Crystal; System; Functional; Remark; Change in adsorption energy from the clean surface (positive if weaker) [eV]
CH3OH adsorbed on Ru(10-15) precovered with 1.2 dmpd per nm²; 1.69 nm² cell, dmpd: 2,4-dimethylpentadienyl; optB88-vdW//rev-vdW-DF2; "the same calculation in rev-vdW-DF2 missed its lab check on clean surfaces; the clean surface's cell may differ in width"; 0.05
Ir(EtCp)(chd) adsorbed on Ir(111) precovered with 3.7 NH per nm²; 1.61 nm² cell, chd: 1,3-cyclohexadiene; RPBE//rev-vdW-DF2; "the same calculation in rev-vdW-DF2 missed its lab check on clean surfaces; the layer has a lower arrangement that the search missed; the search may have missed a lower arrangement of the layer; it binds differently on the clean surface"; -0.30